Computed values

the reaction HCOOH* → CHOH* + O* on Ru(10-15) precovered with 1.8 (EtCp) per nm², 1.69 nm² cell by harmonic transition-state theory on rev-vdW-DF2 (remark: this method missed its lab check on clean surfaces' barriers) → log10 of the backward rate constant in s⁻¹ (300 °C, per site at unit coverages) -1.9
gaseous TaH2, name: tantalum dihydride by G0W0@ωB97X-D3(BJ)//ωB97X-D3(BJ) (remark: not checked against measurements; a ground state's spin is unsure) → binding energy of occupied level 7 (counted from the highest, with levels of like energy grouped) 11.9 eV
germanium (100)-(2×1) with a single chlorine on each dimer atom, after 4.7 Cl per nm² are replaced by fluorine, lateral cell area of 1.28 nm² by r2SCAN+rVV10 → number of broken back bonds in the cell 0
breaking of the Si-O bond in a cluster model of SiGe, SiH(GeH3)2-OH, by HF with H3O⁺ participation in the aqueous phase, associative mechanism, 3 additional explicit waters, preformed etchant complex at 1 mol/L by LC-ωPBE-D3(BJ)/SMD//B3LYP-D4 (remark: this method missed its lab check; no saddle was found, so a constrained structure stands in for it) → Gibbs energy of the second transition state relative to the separated reactants (Si-O breaks, 25 °C) 18.1 kJ/mol
c-Si, point defect K_Si, 1×10²⁰ cm⁻³ neutral defects, each with 1 unpaired electron and potassium relaxed off-center by PBEsol (partly with r2SCAN force constants) + T-matrix and Boltzmann transport (remark: the same calculation in r2SCAN missed its lab check; leaves out scattering by the defect's spin or reorientation; from a small supercell, whose images affect the defect strongly; rough, as an atom is too loosely held to be harmonic; rough, as it relaxed to another structure than r2SCAN's; that move may be an artifact of one k-point; sensitive to a small gap between the defect's levels) → mean phonon-defect scattering rate from the force-constant change alone (1 THz) 1.7 ns⁻¹, mean phonon-defect scattering rate from the force-constant change alone (1.5 THz) 36 ns⁻¹, mean phonon-defect scattering rate from the force-constant change alone (2 THz) 270 ns⁻¹, mean phonon-defect scattering rate from the force-constant change alone (3 THz) 170 ns⁻¹, mean phonon-defect scattering rate from the force-constant change alone (4 THz) 180 ns⁻¹, mean phonon-defect scattering rate from the force-constant change alone (6 THz) 170 ns⁻¹
the reaction Co(CO)3(NO)* → Co(CO)2(NO)* + CO* on Co/Si-terminated CoSi(100) precovered with 13.7 Si per nm², 1.17 nm² cell by rev-vdW-DF2 → Co-C distance in the transition state (breaking bond) 2.51 Å, magnitude of the transition state's imaginary frequency (rigid slab) 147 cm-1, net Bader charge on the adsorbate in the transition state -1.89 e, zero-point correction to the forward barrier -0.05 eV
near-interfacial V_O in model 2 of an amorphous SiO2/InGaZnO4 bilayer, both layers amorphous, 1.8 Å into the amorphous SiO2 from interface 1, total charge 0, reaction: among the atoms of Si-Si + NH3, a step that breaks Si-H and N-H and forms Si-H and N-H by r2SCAN+rVV10 (remark: one path at one site in one model; only one step of a longer route, starting from an intermediate; not checked against measurements) → energy of the initial state relative to the neutral site alone and NH3 in the gas -2.54 eV, energy of the final state relative to the neutral site alone and NH3 in the gas -2.54 eV
(101) face of alpha-cristobalite SiO2 carrying 4.9 hydroxyls per square nanometre as single silanols, C atom (in CH5GaN; bonded to 3 H and Ga) of the adsorbed product of the step O-GaMe2* + NH3 → O-GaMe(NH2)* + CH4 (earlier: GaMe3 binds at O-H and loses Me as CH4), adsorbed at a surface density of 0.61 × 10¹⁴ per cm² by PBEsol ΔSCF on r2SCAN+rVV10 geometries (remark: its lab check passed, but had no case like this; the product may have lower forms) → core-level C 1s binding energy (from the vacuum level of the adsorbate-free surface, calibrated to one measured line) 290.06 eV